Computed values

formula & space group & case & method & remark & principal component of A(¹⁷⁷Hf) with the smallest absolute value [MHz] & ¹⁷⁷Hf principal hyperfine coupling constant (middle by magnitude) [MHz] & hafnium-177 hyperfine interaction tensor eigenvalue farthest from zero [MHz] \\
\hline
monoclinic HfO$_2$ & P2$_1$/c & (W$_{\mathrm{Hf}}$–Y$_{\mathrm{Hf}}$) defect complex, charge -1, spin 1, about C1 symmetry, nucleus: Hf with 7 O at 2.04 to 2.24 Å, 3.4 Å from the atom with the most spin & HSE06 & hardly checked against measurements for such a metal; the isotropic part lacks core polarization & 7.94 & 8.40 & 8.96 \\